First-principles data

| Crystal | Functional | Remark | VBM of the bottom layer relative to the top layer [eV] |
|---|---|---|---|
| 2D heterostructure SnSe/SnS2 | r2SCAN+rVV10 with HSE06 band edges | unreliable, as it has next to no gap; this method failed a lab check: barrier for holes | -2.02 |
| PtTeS on HfSeS | r2SCAN+rVV10 with HSE06 band edges | this method failed a lab check: barrier for holes | 0.328 |
| In2Se3-tet on arsenene | r2SCAN+rVV10 with HSE06 band edges | this method failed a lab check: barrier for holes | -0.215 |
| 2D heterostructure In2Se3-tet/MoS2 | r2SCAN+rVV10 with HSE06 band edges | this method failed a lab check: barrier for holes | -0.741 |
| 2D heterostructure Cu2WS4/WS2 | r2SCAN+rVV10 with HSE06 band edges | this method failed a lab check: barrier for holes | 0.495 |
| 2D heterostructure WS2/HfNI | r2SCAN+rVV10 with HSE06 band edges | this method failed a lab check: barrier for holes | 0.615 |
| 2D heterostructure Sb2Te3/GaSe | r2SCAN+rVV10 with HSE06 band edges | this method failed a lab check: barrier for holes | -1.18 |
| 2D heterostructure ZrSeS/Mo0.5W0.5S2 | r2SCAN+rVV10 with HSE06 band edges | this method failed a lab check: barrier for holes | 0.148 |
| GaS on phosphorene | r2SCAN+rVV10 with HSE06 band edges | this method failed a lab check: barrier for holes | 1.42 |
| 2D heterostructure GeBi2Te4/HfS2 | r2SCAN+rVV10 with HSE06 band edges | this method failed a lab check: barrier for holes | -1.41 |
| 2D heterostructure BiITe/Cu2WS4 | r2SCAN+rVV10 with HSE06 band edges | this method failed a lab check: barrier for holes | -0.529 |
| 2D heterostructure PtSe2/PdSe2 | r2SCAN+rVV10 with HSE06 band edges | this method failed a lab check: barrier for holes | -0.147 |
| 2D heterostructure MgCl2/MoO3 | r2SCAN+rVV10 with HSE06 band edges | this method failed a lab check: barrier for holes | -0.425 |
| 2D heterostructure LaOI/ZrSeS | r2SCAN+rVV10 with HSE06 band edges | this method failed a lab check: barrier for holes | 0.731 |
| MoTe2 on ZrS3 | r2SCAN+rVV10 with HSE06 band edges | this method failed a lab check: barrier for holes | -1.50 |
| 2D heterostructure MoS2/Mo0.25W0.75Se2 | r2SCAN+rVV10 with HSE06 band edges | this method failed a lab check: barrier for holes | 0.870 |
| ZrSeS on MoSi2N4 | r2SCAN+rVV10 with HSE06 band edges | this method failed a lab check: barrier for holes | 0.309 |
| 2D heterostructure Mg(OH)2/PdSe2 | r2SCAN+rVV10 with HSE06 band edges | this method failed a lab check: barrier for holes | -0.204 |
| 2D heterostructure CH/SnSe2 | r2SCAN+rVV10 with HSE06 band edges | unreliable, as it has next to no gap; this method failed a lab check: barrier for holes | -0.624 |
| 2D heterostructure ZrSSe/PtSSe | r2SCAN+rVV10 with HSE06 band edges | this method failed a lab check: barrier for holes | 0.255 |
| InOBr on MoSTe | r2SCAN+rVV10 with HSE06 band edges | this method failed a lab check: barrier for holes | 3.10 |
| CdCl2 on BiClTe | r2SCAN+rVV10 with HSE06 band edges | this method failed a lab check: barrier for holes | 2.98 |
| 2D heterostructure YOBr/WSTe | r2SCAN+rVV10 with HSE06 band edges | this method failed a lab check: barrier for holes | 3.46 |
| 2D heterostructure BiClTe/InSe | r2SCAN+rVV10 with HSE06 band edges | this method failed a lab check: barrier for holes | -0.466 |
| PtSTe on PtTe2 | r2SCAN+rVV10 with HSE06 band edges | this method failed a lab check: barrier for holes | 0.507 |
| HfS2 on PtS2 | r2SCAN+rVV10 with HSE06 band edges | this method failed a lab check: barrier for holes | -0.0332 |
| 2D heterostructure MoSe2/WTeSe | r2SCAN+rVV10 with HSE06 band edges | this method failed a lab check: barrier for holes | 0.212 |
| 2D heterostructure BiOI/SnSe2 | r2SCAN+rVV10 with HSE06 band edges | this method failed a lab check: barrier for holes | 0.310 |
| MoTeSe on MgAl2Se4 | r2SCAN+rVV10 with HSE06 band edges | this method failed a lab check: barrier for holes | 0.357 |
| 2D heterostructure HfSe2/GaSe | r2SCAN+rVV10 with HSE06 band edges | this method failed a lab check: barrier for holes | -0.479 |
| 2D heterostructure HfSSe/Mo0.75W0.25S2 | r2SCAN+rVV10 with HSE06 band edges | this method failed a lab check: barrier for holes | 0.0371 |
| BN on HfS2 | r2SCAN+rVV10 with HSE06 band edges | this method failed a lab check: barrier for holes | -0.200 |